Task: estimate the r²SCAN result for a (001) slab of SrH<sub>4</sub>N<sub>2</sub> (I4<sub>1</sub>/amd) (8.2 Å thick film).
Answer: EA 1.36 eV

Q: What does LDA give for a (110) slab of Cs<sub>2</sub>HfCl<sub>4</sub>Br<sub>2</sub> (C2/m) (12.7 Å thick film)?
A: The EA is 2.59 eV.

Q: What does r²SCAN+D3(BJ) give for a S-on-I substitution in β-CuI (P-3m1) (substituted fraction x = 1/18)?
A: The net spin magnetisation per cell is 1 μ_B and the largest local magnetic moment (spin contribution) is 0.122 μ_B.

Q: What does PET-MAD-S 1.6 (machine-learned potential) give for Au3Ag2In2 (P-1)?
A: The lowest optical phonon frequency at Γ (imaginary shown as negative) is 40.65 cm^-1.

Task: estimate the r²SCAN result for a neutral native B interstitial in B<sub>3</sub>Si (Imma) (B-rich case, periodic cell with 32 atoms).
Answer: defect formation enthalpy ΔH<sub>f</sub> 3.65 eV

Q: What does MS0 give for the (010) surface of Pd3Au4 (Immm) (5.9 Å film)?
A: The electronic density of states near the Fermi level (within about 0.2 eV) is 0.751 states/eV per atom.

Q: What does PET-MAD-S 1.6 (machine-learned potential) give for a Zn-on-Cu substitution (site 2 of 4) in PdCu<sub>4</sub> intermetallic (P4<sub>2</sub>/m) (substituted fraction x = 1/32)?
A: The substitution energy is -0.72 eV.

Q: What does GGA-PBEsol give for a (100) slab of CdHg<sub>4</sub>Se<sub>4</sub>Te (I-4m2) (8.8 Å thick film)?
A: The ionization potential (IP) is 5.15 eV.

Q: What does r²SCAN give for Sb substituting for Te in CuCo2Te4 (I41/amd) (1 in 16)?
A: The electronic density of states near the Fermi level (within about 0.4 eV) is 0.351 states/eV per atom.

Task: estimate the HISS result for a (001) slab of LaPtGe<sub>2</sub> (lanthanum platinum germanide) (Cmcm) (8.8 Å thick film).
Answer: theoretical band gap 0.00 eV

Q: What does GGA-PBEsol give for Ca substituting for Ir in IrGe4 (P3121) (1 in 6)?
A: The substitution energy is 2.18 eV.

Task: estimate the AM05 result for ZrAuZn<sub>2</sub> intermetallic (F-43m).
Answer: electronic density of states near the Fermi level (within about 0.4 eV) 0.343 states/eV per atom